DFT results

Crystal & Space group & Functional & Mean atomic volume [Å³/atom] \\
\hline
VCuAl2 & P4/mmm, tetragonal & SCAN & 13 \\